{"formula": "Ti₃B₂N₂", "sg": "R3̄m", "xc": "r2SCAN", "Allen-Dynes logarithmic average frequency ω_ln calculated with the r2SCAN functional [meV]": 34.7, "clean-limit London penetration depth (r2SCAN) [nm]": 53, "ξ_0 (clean limit, r2SCAN) [nm]": 196, "spread of SC gap Δ(k) over the FS, r2SCAN [%]": 63, "λ⟨ω²⟩ (r2SCAN) [meV²]": 924}
{"formula": "Zr2O3", "sg": "P42/nmc", "xc": "r2SCAN", "Allen-Dynes logarithmic average frequency ω_ln calculated with the r2SCAN functional [meV]": 29.9, "clean-limit London penetration depth (r2SCAN) [nm]": 118, "ξ_0 (clean limit, r2SCAN) [nm]": 179, "spread of SC gap Δ(k) over the FS, r2SCAN [%]": 15, "λ⟨ω²⟩ (r2SCAN) [meV²]": 659}
{"formula": "BaAu", "sg": "Cmcm", "xc": "r2SCAN", "Allen-Dynes logarithmic average frequency ω_ln calculated with the r2SCAN functional [meV]": 6.3, "clean-limit London penetration depth (r2SCAN) [nm]": 56, "ξ_0 (clean limit, r2SCAN) [nm]": 4942, "electron–phonon coupling constant times mean square phonon energy [meV²]": 22}
{"formula": "LiMgTi₂TaC₂O₃", "sg": "R3m", "xc": "r2SCAN", "Allen-Dynes logarithmic average frequency ω_ln calculated with the r2SCAN functional [meV]": 32.2, "clean-limit London penetration depth (r2SCAN) [nm]": 62, "ξ_0 (clean limit, r2SCAN) [nm]": 895, "λ⟨ω²⟩ (r2SCAN) [meV²]": 808}